TiSi2 [No. 70], Li diffusion by exchange with a vacancy, on the Si sublattice, in a pair with one Si vacancy, cell setting with a < b < c; r2SCAN (remark: this method missed its lab check); activation energy of diffusion at a fixed vacancy concentration 0.63 eV
reactant complex of the gas-phase abstraction Ni(dmap)2 + H → Ni(CH3N(CH3)CH2C(CH3)O)(dmap) + H2, doublet; dmap: 1-dimethylamino-2-propoxide; PBE0-D3(BJ)//ωB97X-D3(BJ) (remark: not checked against measurements); enthalpy at 298 K with respect to the infinitely separated reactants -85.7 kJ/mol
w-GaN:Sc with Sc at 8.33% of cation sites, (0001) film, -3% biaxial strain, one Ga44Sc4N48 SQS; PBEsol (remark: the same calculation in r2SCAN+rVV10 missed its lab check); electronic dielectric constant in the basal plane 5.77; high-frequency relative permittivity ε_∞ along c 6.16
MoO(OH)(a) + H(a) → MoO(a) + H2O(a) on Mo5Si3(110) (Si-terminated); RPBE//rev-vdW-DF2 (remark: the saddle is only one stage's, and another may be higher; a lower path, on which other bonds change too, may exist; DFT didn't follow the whole path); transition-state energy relative to the separately adsorbed reactants 1.98 eV
polar orthorhombic (Pca21) HfO2 with Y on 18.8% of the cation sites and compensating vacancies on 4.69% of the O sites, stress-free, one quasi-random Hf26Y6O61 cell; r2SCAN+rVV10 (remark: the polar phase is strongly distorted); mean q_B(Y) 2.25 e; mean q_B(Hf) 2.72 e; mean q_B(O) -1.38 e
AlH3Br* + TiBr3* → TiHBr3* + AlH2Br* step on the (110) surface of Al3Ti with Al termination; harmonic transition-state theory on r2SCAN+rVV10//rev-vdW-DF2 (remark: the same calculation in rev-vdW-DF2 missed its lab check on barriers; no saddle was found on the path); log10 of the reverse reaction rate per site in s⁻¹ at unit coverages and 300 °C 7.5
Zr-doped SrTiO3 perovskite (1 Zr replacing Ti per 4 f.u.), biaxially strained (110) film, ε = 0%, space group P1; PBEsol (remark: not checked against measurements; for one orientation of the dopants); lowest Γ-point optical phonon frequency (20-atom cell, no LO-TO splitting) 38 cm^-1; ω_max(Γ) (optical modes, 20-atom cell, no LO-TO splitting) 820 cm^-1
Ta in place of Nb at the 180° domain wall on (11-20) in R3c LiNbO3, the Y wall, charge 0, defect at (0.5, 0.5, 0.5) of the non-polar parent's rhombohedral cell, one defect per 82 Å² of wall; r2SCAN+rVV10 (remark: not checked against measurements); energy of attraction between the defect and the domain wall (negative if they repel) 0.045 eV; absolute energy difference between the two domains 0.000 eV
β-Ga2O3, Cu-for-Ga substitution, charge +1, spin 3/2, on the Ga site with 6 O at a mean 2.00 Å, about Cs symmetry, nucleus: Cu with 6 O at 1.94 to 2.03 Å, part of the defect and with the most spin; r2SCAN on HSE06 geometries (remark: transition-metal guests' couplings missed their lab check; the orbital term is left out, and may be large); dipolar ⁶³Cu hyperfine coupling A_dip (A∥ = A_iso + 2A_dip) -7.57 MHz
single Ir adatom on W(110)-(2×1)-O with 0.5 ML of O in threefold hollow sites; transition-state theory on rev-vdW-DF2 with r2SCAN+rVV10's prefactor (remark: the same calculation in r2SCAN+rVV10 missed its lab check on barriers; the prefactor is assumed, and may be tenfold off); hopping rate per path in the second easiest direction at 25 °C 1.7e-29 s⁻¹; hopping rate per path in the second easiest direction at 100 °C 3e-21 s⁻¹; hopping rate per path in the second easiest direction at 250 °C 7.5e-12 s⁻¹; hopping rate per path in the second easiest direction at 400 °C 1.2e-06 s⁻¹
substrate-free ZrO2 film with a thickness of 2 cation layers, cut parallel to the (001) plane of the polar Pca21 crystal, polar axis ∥ c, H2O adsorbed on both sides (2 per side per 27 Å² cell), the positive side losing 1 H⁺ per cell to the negative side; r2SCAN+rVV10 (remark: not checked against measurements; sensitive to the arrangement of H); vacuum level on the side the polarization points toward minus that on the opposite side 0.35 eV
fluorinated α-Al2O3(0001), with 10.2 F per nm², reaction AlI* + 2 F* → Al vacancy + AlF2I(g) at a top Al atom (originally bonded to 3 F and 3 O), in a rebuilt form of the surface, 1.37 nm² cell; rev-vdW-DF2//r2SCAN+rVV10 (remark: not checked against measurements; the starting site has a lower form; the surface has many rebuilt forms, and lower ones may exist); desorption energy of the volatile etch product 4.09 eV
pristine amorphous InGaZnO4, reaction SiH2Cl2 → SiH2Cl* + Cl* (dissociative adsorption), in-plane supercell area of 1.16 nm²; HSE06-D3(BJ)//r2SCAN+rVV10 (remark: one patch of a glass that a learned potential made); calculated gap between the highest occupied and lowest unoccupied levels of the unreacted thin slab (surface states included) 2.99 eV; ε_HOMO of the starting slab relative to the vacuum level -8.03 eV; E_LUMO − E_vac of the slab before reaction -5.04 eV; calculated electronic gap of the thin slab model with its surface states after reaction and before any product desorbs 2.95 eV
amorphous HfO2 with 0.8 HBr nm⁻² adsorbed on the clean surface, surface area of 1.20 nm² per cell; rev-vdW-DF2//r2SCAN+rVV10 (remark: one patch of a glass that a learned potential made); modification-induced vacuum level shift, measured against the potential deep inside the slab 0.10 eV
Mo_Cu in CuAl2(001) (θ phase, Al-terminated, site depth 1.0 Å); r2SCAN+rVV10 on rescaled rev-vdW-DF2 geometries (remark: the same calculation in rev-vdW-DF2 missed its lab check on pure metals); formation energy of substitutional Mo on the Cu site (referenced to the elemental solids) 0.85 eV; ΔE_seg (this site minus the equivalent site at 3.5 Å depth) -0.77 eV
clean molybdenum (110) surface, reaction Hf(NMe2)4 → C8H23HfN4* + H* (by C-H scission; Hf(NMe2)4 = tetrakis(dimethylamido)hafnium) at a full inhibitor layer of acetic acid (bound by AcOH → C2H3O* + O* + ½ H2; 3.9 per nm²), A = 1.54 nm² per cell; r2SCAN+rVV10 (remark: not checked against measurements); TS energy relative to separated reactants -0.02 eV; transition-state energy relative to the adsorbed state 0.92 eV; increase in TS energy caused by the inhibitor, relative to the uninhibited surface, each at its best site 3.23 eV
C on S's site in free-standing monolayer 2H-WS2; rev-vdW-DF2 (remark: a lower bound, as the guest's own compounds aren't counted; not checked against measurements); ΔH_f of the neutral defect, W-rich, C referenced to graphite 2.41 eV; ΔH_f of the neutral defect, S-rich, C referenced to graphite 3.65 eV
zinc-blende GaAs [No. 216], arsenic–gallium divacancy (V_As–V_Ga), charge +1, spin 1/2, about Cs symmetry, nucleus: Ga with 4 As at 2.44 to 2.48 Å, 2.45 Å from the atom with the most spin, mean of 2 alike; HSE06 (remark: sensitive to the k-mesh); spin density integrated over the atom's Voronoi cell 0.023 electrons; s contribution to the site's PAW-sphere spin magnetisation -0.002 electrons; l = 1 component of the spin population in the atom's PAW sphere 0.011 electrons; atomic d spin population ρ_d (PAW sphere) 0.008 electrons
gas-phase reaction WCl5(SH) → WCl5 + SH; PBE0-D3(BJ) (remark: not checked against measurements; spin-orbit coupling is treated only roughly); bond dissociation energy at 298 K (as an enthalpy) 145.0 kJ/mol; reaction entropy change at 298 K, 1 bar 155 J/(mol K)
N-substituted o-HfO2 (Pca2₁, polar) with N on 3.12% of anion sites and compensating vacancies on 1.56% of O sites, zero stress, Hf32O61N2 supercell, homogeneous switching via Pbcm with O atoms crossing the cation planes; r2SCAN+rVV10; volume per cation site at the transition state 32.59 Å3; calculated band-gap energy (at the transition state) 3.16 eV
anatase TiO2:Zr (5 Zr_Ti per 8 f.u.), single quasirandom supercell with P2 symmetry at zero stress, a ≤ b along the ideal anatase axes; PBEsol on r2SCAN+rVV10 geometries (remark: this method missed its lab check); a-axis high-frequency permittivity ε_∞ 5.34; high-frequency dielectric constant along b 5.34; ε_∞ (E ∥ c) 4.93
subsurface interstitial F under the Rh(111) surface, 1.8 F atoms/nm², most stable site 2.15 to 4.3 Å deep; rev-vdW-DF2 (remark: this method missed its lab check on pure metals; metastable, as a structure with a displaced host atom lies lower); ΔE_abs = E(host + F) + ½ E(H2, gas) − E(host) − E(HF, gas) 5.24 eV; energy relative to the adsorbed state F* 5.20 eV
4H-SiC [P63mc], N on C's site next to P on C's site, 4H polytype, charge +1, spin 1/2, on the hexagonal site of C and the hexagonal site of C, about C1 symmetry, nucleus: Si with 3 C at 1.87 to 1.89 Å and 1 N at 1.90 Å, 2.74 Å from the atom with the most spin; HSE06 (remark: sensitive to the k-mesh; the isotropic part lacks core polarization); ²⁹Si A-tensor principal component of least magnitude -7.67 MHz; median-magnitude eigenvalue of A(²⁹Si) 8.48 MHz; ²⁹Si HF tensor principal value A_ii (largest in magnitude) 9.57 MHz
aqueous [FeF(OH)(H2O)4], octahedral, quintet; B3LYP-D4/C-PCM with 12 explicit outer waters; average iron–fluorine bond length 2.007 Å; mean Fe–O(hydroxo) distance 2.042 Å; average Fe–OH₂ bond length 2.255 Å; no. of H-bonds donated to outer H₂O 8; count of accepted hydrogen bonds from outer-sphere water 7
bond cleavage in MoO2(NH2)Br2* yielding MoO2(NH2)Br* and Br* on the Mo/N-terminated (001) facet of β-phase Mo2N; harmonic transition-state theory on RPBE//rev-vdW-DF2; decadic logarithm of the forward rate coefficient in s⁻¹ at 200 °C 11.9; decadic logarithm of the forward rate coefficient in s⁻¹ at 300 °C 12.0; decadic logarithm of the forward rate coefficient in s⁻¹ at 400 °C 12.1; log10 of the reverse reaction rate per site in s⁻¹ at unit coverages and 300 °C 3.0
amorphous Si3N4 with 4.3 F and 4.3 NH per nm², reaction HfCl4 → HfCl3* + Cl* (opening one of the surface's Si-N bonds), 1.16 nm² cell, gas at 10 Pa; transition-state theory on optB88-vdW//r2SCAN+rVV10 (remark: r2SCAN+rVV10 missed its lab check on sticking probabilities; its edge-sharing tetrahedra may be unusually reactive; one patch of a glass that a learned potential made; the product can fall back, so it assumes a further step that takes 1 s; the saddle covers only part of the step; the slab has a lower form; with estimated vibrations); log10 of the net rate per site in s⁻¹ at 150 °C, ignoring competing reactions -8.5; log10 of the net rate per site in s⁻¹ at 250 °C, ignoring competing reactions -9.6; log10 of the net rate per site in s⁻¹ at 350 °C, ignoring competing reactions -10.3; log10 of the net rate per site in s⁻¹ at 450 °C, ignoring competing reactions -10.8
a free-standing (110) film of 8 cation layers cut from polar orthorhombic (Pca21) Hf0.5Zr0.5O2, polar axis c, Hf and Zr in alternate planes, with 1 × (3 O replaced by 2 N) on each face per 37 Å² cell; r2SCAN+rVV10 (remark: not checked against measurements); average bond length d_avg of O coordinated to 3 metal atoms at the surface with lower E_vac 2.14 Å; mean net Bader charge of O with 3 nearest-neighbor cations at the face with the lower E_vac -1.34 e
B1 MgO, (111) film clamped to the lattice of NbN, space group R-3m, pseudocubic axes a ≤ b ≤ c; r2SCAN+rVV10 (remark: not checked against measurements); unit cell parameter a 4.309 Å; lattice constant b 4.309 Å; c 4.309 Å; volume per formula unit 19.94 Å3; maximum deviation of the cell angles from 90° 2.6 degrees
polar orthorhombic (Pca21) ZrO2 with La on 6.25% of the cation sites and compensating vacancies on 1.56% of the O sites, with the dopants filling adjacent cation planes in turn, normal to the polar phase's b axis, stress-free, Zr30La2O63 cell, single domain, axis 1 the long one and 3 along the polarization as counted from fluorite; HSE06 (remark: not checked against measurements); elastic tensor component C11 306 GPa; elastic tensor component C22 371 GPa; elastic tensor component C33 373 GPa; elastic tensor component C23 125 GPa; elastic tensor component C13 89 GPa; elastic tensor component C12 119 GPa
an isolated pair of neutral Se and Bi atoms, lowest electronic state found, classical scattering by the repulsive part of the potential, Bi striking Se at rest, by laboratory energy; scalar-relativistic r2SCAN (remark: not checked against measurements); S_n(E = 365 eV) 771 eV Å²; S_n(E = 1094 eV) 1480 eV Å²; S_n(E = 3646 eV) 2820 eV Å²; S_n(E = 10939 eV) 4610 eV Å²
dissociative (e,2e) reaction of gas-phase CF3CF2CH3 leading to neutral CH3CFCF3 and the F⁺ ion, parent molecule: 1,1,1,2,2-pentafluoropropane; CCSD(T)//ωB97X-D3(BJ); E_th (thermochemical, 0 K) 22.43 eV
RuO(MeCp) adsorbed on Ru(0001); RPBE//rev-vdW-DF2 (remark: the same calculation in rev-vdW-DF2 missed its lab check); energy of formation from Ru(s), CH4(g), H2O(g) and H2(g) 7.28 eV